## a-In–Ga–Zn–O with cation ratio In:Ga:Zn = 1:3:2, Ga atom (bonded to 5 O; 3.63 Å from the defect) at an O vacancy holding one H (charge -1; as H on metal; the missing O was bonded to 1 In, 1 Ga and 1 Zn; nearest metals Zn at 1.5 Å, Ga at 1.6 Å, In at 2.4 Å, Ga at 3.1 Å and Zn at 3.3 Å)
HSE06 on r2SCAN geometries results
remark: such values missed their lab check; a learned potential made the glass; the structure isn't a minimum in HSE06; metals trap two of the electrons, and in HSE06 such forms are almost never as stable as charge +1
⁷¹Ga QCC (C_Q): -24.3 MHz